Computed values

DD-PBE0 on HSE06 geometries predicts that a Cd_Si center in diamond cubic Si (space group Fd-3m, cubic) (charge +1, spin 3/2, about Td symmetry, nucleus: Si with 4 Si at 2.35 to 2.36 Å, 5.97 Å from the atom with the most spin, mean of 12 alike) has a net spin on the atom (in its Voronoi cell) of 0.035 electrons.